DFT results

Ga₂AlPSb₂ in P3m1, trigonal, neutral V_Al defect, 24-atom cell, from the pure elements / PBE / defect formation enthalpy ΔHf 2.40 eV
SiGe in P3m1, trigonal, neutral V_Si defect (site 2 of 4), 32-atom cell, Ge-rich / MACE-MPA-0 (machine-learned potential) (remark: doubtful: the cell, or its vacuum, may be too small for this result) / defect formation enthalpy ΔHf 2.80 eV
1T-PtSe₂ in P-3m1, trigonal, neutral V_Se defect, 27-atom cell, Pt-rich / LAK (remark: doubtful: it includes the strain energy of another functional's geometry) / defect formation enthalpy ΔHf 0.72 eV
W2S3Se in P-6m2, neutral S vacancy (site 3 of 3), 36-atom cell, from the pure elements / MACE-MPA-0+D3(BJ) (machine-learned potential) / defect formation enthalpy ΔHf 3.42 eV
Na2HgO2 in I4/mmm, neutral Li interstitial, 25-atom cell, from the pure elements / PBE+D3(BJ) (remark: doubtful: it includes the strain energy of another functional's geometry) / defect formation enthalpy ΔHf -0.63 eV
Ge₃Si₅ in Pm, monoclinic, neutral V_Si defect (site 4 of 5), 32-atom cell, Ge-rich / PBE (remark: doubtful) / defect formation enthalpy ΔHf 3.17 eV
omega-WB₂, neutral V_W defect, 48-atom cell, B-rich / PET-OMAD-S (machine-learned potential) / defect formation enthalpy ΔHf 1.10 eV
2H-AlP, neutral V_Al defect, 36-atom cell, Al-rich / AM05 (remark: doubtful: it includes the strain energy of another functional's geometry) / defect formation enthalpy ΔHf 4.93 eV
pyrite PdSe₂, neutral V_Se defect, 24-atom cell, Pd-rich / PET-MAD-S 1.6 (machine-learned potential) / defect formation enthalpy ΔHf 0.76 eV
CdZn₃O₄ in Cm, monoclinic, neutral V_O defect (site 8 of 8), 32-atom cell, from the pure elements / PBE / defect formation enthalpy ΔHf 3.10 eV
HfTiSi4 in P21/m, neutral Hf-on-Ti antisite, 24-atom cell, from the pure elements / PBEsol / defect formation enthalpy ΔHf 0.04 eV
LuGa3 in Pm-3m, neutral Lu-on-Ga antisite, 32-atom cell, Ga-rich / PBEsol (remark: doubtful) / defect formation enthalpy ΔHf 2.82 eV